Relaxed structures from a DFT study of Al(iPr-amd)Cl2 adsorbed on Al/Cu-terminated η2-CuAl(001) (axes b < c < a)

They can include metastable forms and reference structures, such as a clean host or a free molecule. Learned potentials proposed many of the starting structures, and made any amorphous part.

A slab (Al73C8Cl2Cu66H17N2), relaxed in rev-vdW-DF2 with the first 96 atoms held:
168
Lattice="12.7364 0 0 -3.9308 11.6078 0 0 0 30" pbc="T T F"
Al 2.988 1.012 6
Al 9.356 1.012 6
Cu 0.957 2.48 6.026
Cu 7.325 2.48 6.026
Al 1.677 4.881 6
Al 8.045 4.881 6
Cu -0.354 6.35 6.026
Cu 6.015 6.35 6.026
Al 0.367 8.75 6
Al 6.735 8.75 6
Cu -1.664 10.219 6.026
Cu 4.704 10.219 6.026
Al 0.236 0.08 6.053
Al 6.604 0.08 6.053
Al -1.074 3.949 6.053
Al 5.294 3.949 6.053
Al -2.385 7.819 6.053
Al 3.984 7.819 6.053
Cu 3.058 3.192 7.314
Cu 9.426 3.192 7.314
Cu 1.748 7.061 7.314
Cu 8.116 7.061 7.314
Cu 0.438 10.931 7.314
Cu 6.806 10.931 7.314
Cu 5.284 1.789 7.399
Cu 11.652 1.789 7.399
Cu 3.973 5.659 7.399
Cu 10.341 5.659 7.399
Cu 2.663 9.528 7.399
Cu 9.031 9.528 7.399
Al 0.909 2.464 8.638
Al 7.277 2.464 8.638
Al -0.401 6.334 8.638
Al 5.967 6.334 8.638
Al -1.711 10.203 8.638
Al 4.657 10.203 8.638
Al 3.487 1.181 8.86
Al 9.855 1.181 8.86
Al 2.177 5.05 8.86
Al 8.545 5.05 8.86
Al 0.866 8.919 8.86
Al 7.235 8.919 8.86
Al 4.754 3.767 9.083
Al 11.123 3.767 9.083
Al 3.444 7.636 9.083
Al 9.812 7.636 9.083
Al 2.134 11.505 9.083
Al 8.502 11.505 9.083
Cu 1.69 0.572 10.321
Cu 8.059 0.572 10.321
Cu 0.38 4.442 10.321
Cu 6.748 4.442 10.321
Cu -0.93 8.311 10.321
Cu 5.438 8.311 10.321
Cu 2.605 3.039 10.406
Cu 8.974 3.039 10.406
Cu 1.295 6.908 10.406
Cu 7.663 6.908 10.406
Cu -0.015 10.777 10.406
Cu 6.353 10.777 10.406
Al 3.986 1.35 11.72
Al 10.354 1.35 11.72
Al 0.37 2.282 11.668
Al 6.738 2.282 11.668
Cu 4.707 3.75 11.694
Cu 11.075 3.75 11.694
Al 2.676 5.219 11.72
Al 9.044 5.219 11.72
Al -0.941 6.151 11.668
Al 5.427 6.151 11.668
Cu 3.397 7.62 11.694
Cu 9.765 7.62 11.694
Al 1.366 9.088 11.72
Al 7.734 9.088 11.72
Al -2.251 10.02 11.668
Al 4.117 10.02 11.668
Cu 2.086 11.489 11.694
Cu 8.455 11.489 11.694
Cu 1.75 0.593 12.982
Cu 8.119 0.593 12.982
Cu 0.44 4.462 12.982
Cu 6.808 4.462 12.982
Cu -0.87 8.331 12.982
Cu 5.498 8.331 12.982
Cu 2.666 3.059 13.067
Cu 9.034 3.059 13.067
Cu 1.355 6.928 13.067
Cu 7.723 6.928 13.067
Cu 0.045 10.798 13.067
Cu 6.413 10.798 13.067
Al 4.659 3.734 14.305
Al 11.028 3.734 14.305
Al 3.349 7.604 14.305
Al 9.717 7.604 14.305
Al 2.039 11.473 14.305
Al 8.407 11.473 14.305
Al 0.823 2.445 14.545
Al 7.235 2.436 14.549
Al -0.471 6.3 14.54
Al -1.775 10.181 14.545
Al 5.924 6.34 14.576
Al 4.6 10.177 14.553
Al 9.817 1.151 14.748
Al 8.53 5.037 14.702
Al 3.422 1.166 14.777
Al 2.112 5.023 14.788
Al 0.797 8.892 14.784
Al 7.164 8.922 14.764
Cu 5.446 1.846 16.081
Cu 11.776 1.898 16.125
Cu 6.272 4.289 16.099
Cu 4.14 5.714 16.098
Cu 10.519 5.659 16.084
Cu 2.813 9.574 16.072
Cu 9.178 9.578 16.075
Cu 1.211 0.419 16.168
Cu 7.581 0.42 16.169
Cu -0.108 4.275 16.218
Cu -1.417 8.144 16.179
Cu 4.968 8.123 16.22
Cu 8.375 4.97 17.133
Al 8.976 7.321 17.06
Al 7.701 11.253 17.101
Cu 9.671 1.169 17.238
Al 4.015 3.513 17.17
Al 2.685 7.381 17.176
Al 1.372 11.244 17.153
Cu 3.333 1.125 17.291
Al 1.365 2.618 17.284
Cu 2.028 5 17.3
Al 0.025 6.482 17.294
Cu 0.7 8.867 17.305
Cu 7.063 8.852 17.27
Al -1.295 10.35 17.319
Al 5.072 10.356 17.317
Al 7.649 2.602 17.402
Al 6.357 6.419 17.52
Al 10.397 3.568 17.573
H -0.337 1.995 19.326
Al 8.308 4.625 19.437
N 10.264 3.706 19.635
H -2.599 8.1 19.69
H 9.933 1.675 19.791
Cl 7.12 2.707 19.861
Cl 6.261 5.95 19.867
H 8.381 8.017 20.034
H -0.013 4.664 20.07
C 11.983 1.947 20.345
C 10.611 4.856 20.35
C 10.527 2.41 20.368
C 9.381 8.05 20.492
N 9.555 5.585 20.626
H -0.522 6.279 20.624
H 12.036 0.896 20.67
C -0.715 5.201 20.72
H -0.112 2.536 21.016
H 9.456 8.978 21.079
C 9.615 6.84 21.394
C 10.003 2.449 21.804
H -0.509 4.917 21.767
H -2.113 6.919 21.832
H 8.956 2.771 21.856
H 10.065 1.44 22.238
H 7.58 6.713 22.158
H 10.61 3.116 22.438
C 8.607 6.766 22.542
H 8.793 5.885 23.173
H 8.696 7.665 23.169

A slab (Al73C8Cl2Cu66H17N2), relaxed in rev-vdW-DF2 with the first 96 atoms held:
168
Lattice="12.7364 0 0 -3.9308 11.6078 0 0 0 30" pbc="T T F"
Al 2.988 1.012 6
Al 9.356 1.012 6
Cu 0.957 2.48 6.026
Cu 7.325 2.48 6.026
Al 1.677 4.881 6
Al 8.045 4.881 6
Cu -0.354 6.35 6.026
Cu 6.015 6.35 6.026
Al 0.367 8.75 6
Al 6.735 8.75 6
Cu -1.664 10.219 6.026
Cu 4.704 10.219 6.026
Al 0.236 0.08 6.053
Al 6.604 0.08 6.053
Al -1.074 3.949 6.053
Al 5.294 3.949 6.053
Al -2.385 7.819 6.053
Al 3.984 7.819 6.053
Cu 3.058 3.192 7.314
Cu 9.426 3.192 7.314
Cu 1.748 7.061 7.314
Cu 8.116 7.061 7.314
Cu 0.438 10.931 7.314
Cu 6.806 10.931 7.314
Cu 5.284 1.789 7.399
Cu 11.652 1.789 7.399
Cu 3.973 5.659 7.399
Cu 10.341 5.659 7.399
Cu 2.663 9.528 7.399
Cu 9.031 9.528 7.399
Al 0.909 2.464 8.638
Al 7.277 2.464 8.638
Al -0.401 6.334 8.638
Al 5.967 6.334 8.638
Al -1.711 10.203 8.638
Al 4.657 10.203 8.638
Al 3.487 1.181 8.86
Al 9.855 1.181 8.86
Al 2.177 5.05 8.86
Al 8.545 5.05 8.86
Al 0.866 8.919 8.86
Al 7.235 8.919 8.86
Al 4.754 3.767 9.083
Al 11.123 3.767 9.083
Al 3.444 7.636 9.083
Al 9.812 7.636 9.083
Al 2.134 11.505 9.083
Al 8.502 11.505 9.083
Cu 1.69 0.572 10.321
Cu 8.059 0.572 10.321
Cu 0.38 4.442 10.321
Cu 6.748 4.442 10.321
Cu -0.93 8.311 10.321
Cu 5.438 8.311 10.321
Cu 2.605 3.039 10.406
Cu 8.974 3.039 10.406
Cu 1.295 6.908 10.406
Cu 7.663 6.908 10.406
Cu -0.015 10.777 10.406
Cu 6.353 10.777 10.406
Al 3.986 1.35 11.72
Al 10.354 1.35 11.72
Al 0.37 2.282 11.668
Al 6.738 2.282 11.668
Cu 4.707 3.75 11.694
Cu 11.075 3.75 11.694
Al 2.676 5.219 11.72
Al 9.044 5.219 11.72
Al -0.941 6.151 11.668
Al 5.427 6.151 11.668
Cu 3.397 7.62 11.694
Cu 9.765 7.62 11.694
Al 1.366 9.088 11.72
Al 7.734 9.088 11.72
Al -2.251 10.02 11.668
Al 4.117 10.02 11.668
Cu 2.086 11.489 11.694
Cu 8.455 11.489 11.694
Cu 1.75 0.593 12.982
Cu 8.119 0.593 12.982
Cu 0.44 4.462 12.982
Cu 6.808 4.462 12.982
Cu -0.87 8.331 12.982
Cu 5.498 8.331 12.982
Cu 2.666 3.059 13.067
Cu 9.034 3.059 13.067
Cu 1.355 6.928 13.067
Cu 7.723 6.928 13.067
Cu 0.045 10.798 13.067
Cu 6.413 10.798 13.067
Al 4.659 3.734 14.305
Al 11.028 3.734 14.305
Al 3.349 7.604 14.305
Al 9.717 7.604 14.305
Al 2.039 11.473 14.305
Al 8.407 11.473 14.305
Al 5.904 6.313 14.548
Al 4.59 10.181 14.54
Al 0.848 2.445 14.552
Al 7.21 2.437 14.561
Al -0.418 6.312 14.599
Al -1.762 10.193 14.558
Al 0.839 8.916 14.696
Al 3.432 1.178 14.752
Al 9.784 1.153 14.785
Al 2.121 4.999 14.772
Al 8.487 5.034 14.775
Al 7.17 8.899 14.781
Cu 2.803 9.614 16.05
Cu 5.442 1.79 16.116
Cu 11.803 1.836 16.076
Cu 4.117 5.709 16.08
Cu 10.506 5.72 16.113
Cu -1.417 8.134 16.129
Cu 9.19 9.582 16.093
Cu 1.218 0.393 16.183
Cu 7.572 0.404 16.186
Cu -0.113 4.311 16.227
Cu 6.263 4.27 16.163
Cu 4.944 8.149 16.178
Al 3.973 3.486 17.127
Al 10.292 3.48 17.07
Al 2.597 7.378 17.092
Al 9.019 7.372 17.127
Cu 0.685 8.868 17.124
Cu 3.33 1.091 17.242
Al 7.73 11.243 17.165
Cu 9.682 1.113 17.302
Al 1.335 2.601 17.302
Cu 1.999 5.007 17.284
Cu 8.353 4.991 17.278
Al 6.367 6.471 17.323
Cu 7.057 8.863 17.295
Al 5.058 10.338 17.318
Al 7.66 2.59 17.355
Al -1.307 10.324 17.416
Al 1.425 11.222 17.457
Al -0.042 6.497 17.596
H -1.354 4.334 19.299
Al 0.363 8.847 19.432
H 10.345 6.726 19.523
N -0.332 6.817 19.631
H 3.961 7.317 19.776
Cl 1.681 10.974 19.808
Cl -1.596 9.904 19.912
H 3.714 9.072 20.002
H 0.86 4.483 20.223
C 10.958 4.787 20.21
C -1.627 6.311 20.207
H 9.891 4.522 20.252
C 0.804 6.612 20.424
C 3.846 8.115 20.528
N 1.408 7.748 20.686
H 2.383 5.194 20.786
C 1.289 5.262 20.86
H -1.284 4.325 21.077
H 4.779 8.169 21.108
C 2.663 7.833 21.455
C -1.882 6.859 21.612
H -1.835 7.953 21.645
H 1.006 5.065 21.908
H 9.852 6.55 21.944
H 2.825 6.859 21.941
H 2.38 9.886 22.137
H -1.156 6.451 22.333
C 2.511 8.882 22.558
H 1.646 8.653 23.198
H 3.414 8.886 23.186

A slab (Al73C8Cl2Cu66H17N2), relaxed in rev-vdW-DF2 with the first 96 atoms held:
168
Lattice="12.7364 0 0 -3.9308 11.6078 0 0 0 30" pbc="T T F"
Al 2.988 1.012 6
Al 9.356 1.012 6
Cu 0.957 2.48 6.026
Cu 7.325 2.48 6.026
Al 1.677 4.881 6
Al 8.045 4.881 6
Cu -0.354 6.35 6.026
Cu 6.015 6.35 6.026
Al 0.367 8.75 6
Al 6.735 8.75 6
Cu -1.664 10.219 6.026
Cu 4.704 10.219 6.026
Al 0.236 0.08 6.053
Al 6.604 0.08 6.053
Al -1.074 3.949 6.053
Al 5.294 3.949 6.053
Al -2.385 7.819 6.053
Al 3.984 7.819 6.053
Cu 3.058 3.192 7.314
Cu 9.426 3.192 7.314
Cu 1.748 7.061 7.314
Cu 8.116 7.061 7.314
Cu 0.438 10.931 7.314
Cu 6.806 10.931 7.314
Cu 5.284 1.789 7.399
Cu 11.652 1.789 7.399
Cu 3.973 5.659 7.399
Cu 10.341 5.659 7.399
Cu 2.663 9.528 7.399
Cu 9.031 9.528 7.399
Al 0.909 2.464 8.638
Al 7.277 2.464 8.638
Al -0.401 6.334 8.638
Al 5.967 6.334 8.638
Al -1.711 10.203 8.638
Al 4.657 10.203 8.638
Al 3.487 1.181 8.86
Al 9.855 1.181 8.86
Al 2.177 5.05 8.86
Al 8.545 5.05 8.86
Al 0.866 8.919 8.86
Al 7.235 8.919 8.86
Al 4.754 3.767 9.083
Al 11.123 3.767 9.083
Al 3.444 7.636 9.083
Al 9.812 7.636 9.083
Al 2.134 11.505 9.083
Al 8.502 11.505 9.083
Cu 1.69 0.572 10.321
Cu 8.059 0.572 10.321
Cu 0.38 4.442 10.321
Cu 6.748 4.442 10.321
Cu -0.93 8.311 10.321
Cu 5.438 8.311 10.321
Cu 2.605 3.039 10.406
Cu 8.974 3.039 10.406
Cu 1.295 6.908 10.406
Cu 7.663 6.908 10.406
Cu -0.015 10.777 10.406
Cu 6.353 10.777 10.406
Al 3.986 1.35 11.72
Al 10.354 1.35 11.72
Al 0.37 2.282 11.668
Al 6.738 2.282 11.668
Cu 4.707 3.75 11.694
Cu 11.075 3.75 11.694
Al 2.676 5.219 11.72
Al 9.044 5.219 11.72
Al -0.941 6.151 11.668
Al 5.427 6.151 11.668
Cu 3.397 7.62 11.694
Cu 9.765 7.62 11.694
Al 1.366 9.088 11.72
Al 7.734 9.088 11.72
Al -2.251 10.02 11.668
Al 4.117 10.02 11.668
Cu 2.086 11.489 11.694
Cu 8.455 11.489 11.694
Cu 1.75 0.593 12.982
Cu 8.119 0.593 12.982
Cu 0.44 4.462 12.982
Cu 6.808 4.462 12.982
Cu -0.87 8.331 12.982
Cu 5.498 8.331 12.982
Cu 2.666 3.059 13.067
Cu 9.034 3.059 13.067
Cu 1.355 6.928 13.067
Cu 7.723 6.928 13.067
Cu 0.045 10.798 13.067
Cu 6.413 10.798 13.067
Al 4.659 3.734 14.305
Al 11.028 3.734 14.305
Al 3.349 7.604 14.305
Al 9.717 7.604 14.305
Al 2.039 11.473 14.305
Al 8.407 11.473 14.305
Al 7.226 2.442 14.549
Al -0.472 6.309 14.547
Al 0.889 2.484 14.601
Al 5.904 6.318 14.56
Al -1.715 10.176 14.603
Al 4.597 10.179 14.556
Al 3.473 1.175 14.679
Al 9.804 1.149 14.757
Al 8.476 5.028 14.774
Al 2.097 5.059 14.785
Al 0.807 8.864 14.785
Al 7.176 8.911 14.757
Cu 1.264 0.428 16.023
Cu 5.44 1.838 16.046
Cu 11.82 1.794 16.065
Cu 4.107 5.707 16.092
Cu 10.494 5.709 16.082
Cu 2.796 9.572 16.087
Cu 9.166 9.626 16.065
Cu 7.587 0.393 16.174
Cu -0.097 4.217 16.223
Cu 6.257 4.279 16.185
Cu -1.446 8.2 16.224
Cu 4.951 8.159 16.186
Cu 3.309 1.116 17.14
Al 3.909 3.47 17.116
Al 10.315 3.47 17.062
Al 2.616 7.358 17.141
Al 8.994 7.38 17.062
Al 1.292 11.225 17.118
Cu 9.735 1.09 17.258
Al 7.69 2.577 17.323
Cu 1.968 4.917 17.308
Cu 8.365 4.987 17.287
Al -0.006 6.467 17.291
Al 6.373 6.495 17.331
Cu 0.619 8.9 17.309
Cu 7.085 8.92 17.258
Al 5.152 10.371 17.304
Al 8.04 11.349 17.544
Al 1.165 2.382 17.642
Al -1.557 10.424 17.644
H -1.098 3.803 19.223
H -2.478 7.926 19.226
C 0.245 0.083 19.352
N 0.799 1.57 19.479
N -2.34 10.851 19.48
H 10.817 2.274 19.669
H 8.674 8.631 19.678
H 1.263 4.273 19.884
H -0.321 8.996 19.888
Cl 4.4 1.504 19.98
C 11.504 3.053 20.025
C 9.697 8.436 20.031
Al 2.381 0.811 20.278
H 11.101 0.368 20.38
H 7.735 10.318 20.379
C 0.12 2.503 20.469
C -2.307 9.699 20.473
C 8.073 11.358 20.479
C 1.065 3.665 20.784
C -0.848 9.358 20.787
H 11.023 3.571 20.87
H 9.636 7.732 20.876
H 2.029 3.328 21.193
H -0.291 10.215 21.195
H -0.031 1.94 21.402
H -2.771 10.054 21.405
H 0.601 4.32 21.537
H -0.814 8.558 21.542
H 8.471 11.494 21.498
Cl 2.169 0.74 22.428

A slab (Al73C8Cl2Cu66H17N2), relaxed in rev-vdW-DF2 with the first 96 atoms held:
168
Lattice="12.7364 0 0 -3.9308 11.6078 0 0 0 30" pbc="T T F"
Al 2.988 1.012 6
Al 9.356 1.012 6
Cu 0.957 2.48 6.026
Cu 7.325 2.48 6.026
Al 1.677 4.881 6
Al 8.045 4.881 6
Cu -0.354 6.35 6.026
Cu 6.015 6.35 6.026
Al 0.367 8.75 6
Al 6.735 8.75 6
Cu -1.664 10.219 6.026
Cu 4.704 10.219 6.026
Al 0.236 0.08 6.053
Al 6.604 0.08 6.053
Al -1.074 3.949 6.053
Al 5.294 3.949 6.053
Al -2.385 7.819 6.053
Al 3.984 7.819 6.053
Cu 3.058 3.192 7.314
Cu 9.426 3.192 7.314
Cu 1.748 7.061 7.314
Cu 8.116 7.061 7.314
Cu 0.438 10.931 7.314
Cu 6.806 10.931 7.314
Cu 5.284 1.789 7.399
Cu 11.652 1.789 7.399
Cu 3.973 5.659 7.399
Cu 10.341 5.659 7.399
Cu 2.663 9.528 7.399
Cu 9.031 9.528 7.399
Al 0.909 2.464 8.638
Al 7.277 2.464 8.638
Al -0.401 6.334 8.638
Al 5.967 6.334 8.638
Al -1.711 10.203 8.638
Al 4.657 10.203 8.638
Al 3.487 1.181 8.86
Al 9.855 1.181 8.86
Al 2.177 5.05 8.86
Al 8.545 5.05 8.86
Al 0.866 8.919 8.86
Al 7.235 8.919 8.86
Al 4.754 3.767 9.083
Al 11.123 3.767 9.083
Al 3.444 7.636 9.083
Al 9.812 7.636 9.083
Al 2.134 11.505 9.083
Al 8.502 11.505 9.083
Cu 1.69 0.572 10.321
Cu 8.059 0.572 10.321
Cu 0.38 4.442 10.321
Cu 6.748 4.442 10.321
Cu -0.93 8.311 10.321
Cu 5.438 8.311 10.321
Cu 2.605 3.039 10.406
Cu 8.974 3.039 10.406
Cu 1.295 6.908 10.406
Cu 7.663 6.908 10.406
Cu -0.015 10.777 10.406
Cu 6.353 10.777 10.406
Al 3.986 1.35 11.72
Al 10.354 1.35 11.72
Al 0.37 2.282 11.668
Al 6.738 2.282 11.668
Cu 4.707 3.75 11.694
Cu 11.075 3.75 11.694
Al 2.676 5.219 11.72
Al 9.044 5.219 11.72
Al -0.941 6.151 11.668
Al 5.427 6.151 11.668
Cu 3.397 7.62 11.694
Cu 9.765 7.62 11.694
Al 1.366 9.088 11.72
Al 7.734 9.088 11.72
Al -2.251 10.02 11.668
Al 4.117 10.02 11.668
Cu 2.086 11.489 11.694
Cu 8.455 11.489 11.694
Cu 1.75 0.593 12.982
Cu 8.119 0.593 12.982
Cu 0.44 4.462 12.982
Cu 6.808 4.462 12.982
Cu -0.87 8.331 12.982
Cu 5.498 8.331 12.982
Cu 2.666 3.059 13.067
Cu 9.034 3.059 13.067
Cu 1.355 6.928 13.067
Cu 7.723 6.928 13.067
Cu 0.045 10.798 13.067
Cu 6.413 10.798 13.067
Al 4.659 3.734 14.305
Al 11.028 3.734 14.305
Al 3.349 7.604 14.305
Al 9.717 7.604 14.305
Al 2.039 11.473 14.305
Al 8.407 11.473 14.305
Al 0.805 2.44 14.529
Al -1.772 10.181 14.545
Al 7.247 2.436 14.564
Al -0.469 6.296 14.551
Al 5.915 6.329 14.553
Al 4.6 10.186 14.551
Al 9.819 1.153 14.748
Al 8.53 5.041 14.703
Al 3.421 1.172 14.781
Al 2.108 5.02 14.784
Al 0.8 8.894 14.779
Al 7.167 8.915 14.768
Cu 5.451 1.848 16.092
Cu 11.769 1.917 16.131
Cu 6.279 4.276 16.097
Cu 4.137 5.713 16.078
Cu 10.515 5.66 16.093
Cu 2.815 9.579 16.07
Cu 9.181 9.575 16.073
Cu 1.21 0.415 16.172
Cu 7.58 0.43 16.183
Cu -0.121 4.279 16.238
Cu -1.407 8.142 16.174
Cu 4.971 8.139 16.192
Cu 8.381 4.972 17.135
Al 8.996 7.337 17.092
Al 7.693 11.252 17.074
Cu 9.676 1.183 17.232
Al 1.39 2.626 17.231
Al 4.021 3.517 17.174
Al 2.687 7.384 17.165
Al 1.376 11.244 17.157
Cu 3.338 1.123 17.292
Cu 2.033 5.008 17.292
Al 0.025 6.478 17.32
Cu 0.705 8.866 17.297
Cu 7.066 8.853 17.281
Al -1.291 10.347 17.32
Al 5.073 10.362 17.314
Al 7.685 2.608 17.448
Al 6.336 6.436 17.435
Al 10.391 3.605 17.7
H 11.873 1.981 18.956
Al 8.013 4.845 19.395
H -2.119 7.631 19.61
N 10.793 3.545 19.707
Cl 5.983 5.864 19.809
Cl 7.301 2.737 19.938
C 11.683 2.368 19.973
H 10.026 0.978 20.148
H 0.717 3.642 20.15
H 1.037 1.897 20.202
H 8.133 7.769 20.25
C 0.34 2.683 20.538
N 9.446 5.291 20.541
H -0.98 6.688 20.593
C -1.882 7.318 20.64
H 11.595 0.331 20.688
C 10.953 1.227 20.686
C 10.424 4.348 20.701
H -1.637 8.221 21.219
C 9.665 6.579 21.262
C 8.437 7.479 21.269
H 0.391 2.705 21.634
H 10.69 1.456 21.729
H 7.58 7.01 21.769
H 8.684 8.404 21.811
C 11.044 4.243 22.079
H -0.792 4.871 22.166
H 11.336 3.218 22.303
H 9.904 6.361 22.316
H 10.325 4.563 22.841
